Calculated properties

Calculations on the reaction AlH(Me-amd)* → Al(Me-amd)* + H* on Rh(111) (Me-amd: N,N'-dimethylacetamidinate) with rev-vdW-DF2 yield a breaking Al-H bond distance at the TS of 2.42 Å, a magnitude of the TS imaginary frequency with the slab atoms held fixed of 394 cm⁻¹, a Bader charge on the adsorbate in the transition state (net) of 1.18 e and a zero-point energy contribution to the forward activation barrier of -0.05 eV. With r2SCAN+rVV10, we obtain for the reaction Si-O + NH3 → Si-NH2 + H-O of one molecule with one Si-O bond in vitreous Si4O5N2 (for cleavage of one 1.67 Å bond chosen for its low transition- and final-state energies, with attack on Si bound to 3 O and 1 N, the leaving O bridging 2 Si at 91°) (remark: this method missed its lab check on reaction energies; a learned potential made the glass; other bonds change too) a reaction energy ΔE referenced to the isolated molecule and the bare glass, negative if favorable of -0.66 eV. Calculations on an extra Sr atom in organosilicate glass (SiCOH) whose bridges are one-quarter CH2 (ground-state site in each structural model, averaged over models) with DD-PBE0 on r2SCAN geometries (remark: not checked against measurements; the glass is a bond-switching model) yield a transition level (2+/0) above Ev of 5.38 eV. With r²SCAN, we obtain for the point defect Si(i) in α-quartz silica (P3_221, #154) (charge state +2, C1 symmetry) (remark: further local modes may be missing) a minimum Si-O bond distance at the defect site of 1.615 Å and a net μ_spin of 0 μ_B. Calculations on an isolated pair of neutral Co and Au atoms (lowest electronic state found, the interaction energy over the bare nuclei's repulsion) with scalar-relativistic r2SCAN (remark: not checked against measurements) yield a screening function at an interatomic distance of 0.8 Å of 0.0113 and a screening function at an interatomic distance of 0.9 Å of 0.00763. Calculations on gaseous BMe2(SiCl3) (name: dimethyl(trichlorosilyl)borane) with B2GP-PLYP-D3(BJ)//ωB97X-D3(BJ) (remark: not checked against measurements) yield an ionization energy without geometry relaxation of 10.01 eV, an adiabatic ionization energy of 9.09 eV, an electron affinity at the fixed neutral geometry of 0.32 eV, an EA_ad of 0.97 eV and a VDE of the anion of 1.50 eV. With r²SCAN, we obtain for the point defect In(Zr) in zircon-type ZrSiO4 a minimum In–O interatomic distance in charge state 0 of 2.12 Å, an In off-site displacement, q = 0 of 0.11 Å, a minimum In–O interatomic distance in charge state -1 of 2.16 Å and an In off-site displacement, q = -1 of 0.00 Å. Calculations on Ru on Si's site in a stack of amorphous SiO2 between Ru(0001) electrodes with 1.1 more O per nm² (2.1 Å from the outer electrode plane, interface 1, nearest neighbours 4 O, 10.5×10¹³ per cm²) with GGA-PBEsol (remark: one site in one model; includes another atom's leaving its site; only its sign was checked against measurements) yield a ΔSBH for electrons (positive = increase in effective work function) of 0.65 eV. Calculations on the (Zn(Ga) + O(P)) complex in gallium phosphide (charge 0, C3v symmetry, atom: the defect's O, with 3 Ga as neighbours) with r²SCAN yield an Einstein wavenumber ν̃_E in the stiffest direction with the remaining atoms held fixed of 398 cm⁻¹, a second-highest vibrational wavenumber from the single-atom partial Hessian (all other atoms frozen) of 397 cm⁻¹ and an Einstein-oscillator wavenumber ν̃_E for one atom vibrating along its axis of smallest force constant in an otherwise rigid lattice of 261 cm⁻¹. Calculations on TaCl5* + SiI3* → TaCl4* + SiClI3* on TaSi2(10-12) (Si termination) with rev-vdW-DF2 (remark: this method puts whole depositions too far uphill) yield an energy change of the surface reaction, each species adsorbed on its own of 0.99 eV. With r²SCAN, we obtain for an O atom (bonded to 2 In and 1 Zn at 1.96 to 2.22 Å) in amorphous indium gallium zinc oxide with an atomic ratio of In:Ga:Zn = 3:1:2 (non-defective cell, melt-quench realization 6) (remark: such values missed their lab check; a learned potential made the glass; the sign means little, as η is near 1) a C_Q(¹⁷O) of 4.48 MHz and an electric field gradient asymmetry parameter of 0.99. Calculations on the reaction 3 MoBr4(g) + 7/2 SiH2I2(g) → Mo3Si(s) + 5/2 SiBr2(g) + 7 HBr(g) + 7 I(g) with ωB97M(2) with measured sublimation enthalpies and rev-vdW-DF2's formation energy of the solid (remark: the same calculation in ωB97M-V missed its lab check) yield an enthalpy of reaction at 298 K of 11.30 eV. Calculations on the reaction SiH2Cl2 → SiH2Cl* + Cl* on bare Si0.5Ge0.5(100) in the p(2×2) buckled-dimer reconstruction (cell footprint 1.22 nm²) with r2SCAN+rVV10 (remark: one random arrangement of the alloy) yield a newly formed Si-Ge bond length in the product of 2.37 Å and a newly formed Cl-Si bond length in the product of 2.10 Å. Calculations on a Ga atom (bonded to 4 O; 2.17 Å from the defect) at an O vacancy (charge +2; the missing O was bonded to 2 Ga and 1 Zn; nearest metals Zn at 1.8 Å, Ga at 2.2 Å, Ga at 2.3 Å, Zn at 2.9 Å and Zn at 3.4 Å) in amorphous-phase InGaZnO4 with HSE06 on r2SCAN geometries (remark: such values missed their lab check; a learned potential made the glass) yield a ⁷¹Ga quadrupolar coupling constant C_Q of 8.5 MHz. Calculations on the point defect Y(Si) in 3C-silicon carbide (F-43m, #216) (-1 charge state, 1 × 10²⁰ defects per cm³, excluding phonon scattering by free carriers) with HSE06 (partly with r2SCAN force constants) + T-matrix and Boltzmann transport (remark: the same calculation in r2SCAN missed its lab check on dopants that give free carriers; may not be converged in the phonon mesh; from a small supercell, whose images affect the defect strongly) yield a κL (300 K, defect mass perturbation only) of 246 W/(m K). With GGA-PBEsol, we obtain for wurtzite Al0.75Sc0.25N with La on 16.7% of the cation sites ((0001) film at +2% biaxial strain, one quasi-random Al28Sc12La8N48 cell) (remark: the same calculation in r2SCAN+rVV10 missed its lab check) a kt2 (electromechanical coupling) of 22.8 %. With RPBE, we obtain for Bi_3 on clean distorted-cubic TaN(100) (putative global minimum, unreacted with the surface) (remark: the same calculation in r2SCAN+rVV10 missed its lab check; a soft, vacancy-free slab, unlike the real crystal) an energy gain per atom on clustering of isolated adatoms (positive if clustering is favourable) of 0.44 eV, an E_(N−1) + E1 − EN (adsorbed clusters and isolated adatom) of 0.68 eV and an Eb = (E_slab + n E_atom − E_cluster/slab)/n of 2.51 eV. With transition-state theory on rev-vdW-DF2//r2SCAN+rVV10, we obtain for the reaction Hf(NMe2)4 → C8H23HfN4* + H* (by C-H scission; Hf(NMe2)4 = tetrakis(dimethylamido)hafnium) at a full inhibitor layer of N,N-dimethylaniline (bound by PhNMe2 → C8H10N* + ½ H2; 1.9 per nm²), less one molecule per cell, on clean (0001) facet of Ru (A = 1.57 nm², P = 10 Pa) (remark: not checked against measurements; assumes that the H is carried off; with estimated vibrations) a base-10 logarithm of the per-site net rate in s⁻¹ at 150 °C, assuming no competing reactions of 4.1, a base-10 logarithm of the per-site net rate in s⁻¹ at 250 °C, assuming no competing reactions of 4.1 and a base-10 logarithm of the per-site net rate in s⁻¹ at 350 °C, assuming no competing reactions of 4.0. Calculations on a Zn atom (bonded to 4 O; 3.02 Å from the defect) at an O vacancy holding two H (charge 0; as two H on metals; the missing O was bonded to 1 Ga and 3 Zn; nearest metals Zn at 1.6 Å, Ga at 1.9 Å, Zn at 1.9 Å, Zn at 3.0 Å and Zn at 3.2 Å) in a-GaZnO (Ga:Zn = 1:2) with LAK on r2SCAN geometries (remark: such values missed their lab check; a learned potential made the glass) yield a C_Q(⁶⁷Zn) of -26.8 MHz. Calculations on the point defect Zn(La) in hexagonal lanthanum oxide (total magnetization (μB): 1 for q = 0, 0 for q = -1) with HISS (remark: the same atoms are lower as another defect; the host itself traps this carrier about as well; this method missed its lab check) yield an acceptor level (0/-) above Ev of 1.33 eV and an acceptor level (0/-) below Ec of 4.56 eV. Calculations on a C atom (bonded to H, O and C, and to Ti of the surface) of intact adsorbed benzaldehyde on (111)-oriented TiN with O on every N site of the next growth layer and H attached to one of every three such O atoms (at a coverage of 1.08/nm²) with PBEsol ΔSCF on r2SCAN+rVV10 geometries (remark: not checked against measurements; an idealized termination; a bond of the surface opens) yield a core-level C 1s binding-energy shift (relative to C bonded to H, O and C in gaseous benzaldehyde, after adding the adsorbate-free surface's work function) of -4.49 eV. With PBEsol ΔSCF on r2SCAN+rVV10 geometries, we obtain for a surface Si atom (bonded to 4 Ni and Si, and to N of the adsorbate; 0.1 Å above the adsorbate-free surface's top heavy atom) beside adsorbed atomic N on pristine (010) facet of Pnma NiSi (smallest lattice constant b) (at a coverage of 0.89/nm²) (remark: its lab check passed, but had no case like this; the thin slab distorts; the surface is metastable, as it has a lower form) a Si 2p3/2 core-level binding energy relative to EF (calibrated against one experimental peak) of 99.81 eV and a XPS chemical shift of Si 2p3/2 from the substrate component of 0.05 eV. Calculations on an O atom (bonded to 2 In and 1 Ga; 3.70 Å from the defect) at interstitial H (charge +1; as a hydroxyl; nearest metals Zn at 2.3 Å, In at 2.4 Å, Ga at 2.5 Å, Zn at 2.7 Å and In at 3.0 Å) in amorphous indium gallium zinc oxide with an atomic ratio of In:Ga:Zn = 4:2:3 with r²SCAN (remark: not checked against measurements; a learned potential made the glass; includes a lasting rearrangement of the glass; without the cell's charged background, about 0.2 eV higher per unit of positive charge; with the core hole its sign may differ) yield an initial-state oxygen 1s core-electron binding energy minus its mean value in the film without defects of -0.36 eV and an O 1s binding energy shift in the initial-state approximation, relative to the same atom without the defect of 0.01 eV. With RPBE, we obtain for cobalt disilicide (Fm-3m, #225) (fluorite-type structure, in uniaxial strain normal to (100), lateral lattice held) a true tensile stress σ at ε = 1.2% of 2.61 GPa, a true tensile stress σ at ε = 3% of 6.09 GPa, a true tensile stress σ at ε = 6% of 11.0 GPa, a true tensile stress σ at ε = 9% of 14.9 GPa, a true tensile stress σ at ε = 12% of 18.0 GPa and a true tensile stress σ at ε = 15% of 20.5 GPa.